Calculated properties

We ran LDA on Al<sub>4</sub>Rh<sub>2</sub>Ir [Cmmm, orthorhombic] and found that its heat of formation is -0.9 eV atom⁻¹.
When SnPb3F12 [P4/mmm] is calculated with PET-MAD-S 1.6 (machine-learned potential), the cell volume per atom is 22 Å³/atom.
We ran PBEsol on a lead substitutional on tungsten (PbW) in WGe<sub>2</sub> [I4/mmm, tetragonal] (11.1% Pb) and found that its D(E) averaged from about 0.4 eV below to about 0.4 eV above E<sub>F</sub> is 0.292 states/eV per atom.
We ran PBEsol on a (110)-oriented surface of AgAuCaSr [F-43m, cubic] (5.2 Å film) (remark: doubtful) and found that its D(E) averaged from about 0.2 eV below to about 0.2 eV above E<sub>F</sub> is 0.711 states/eV per atom.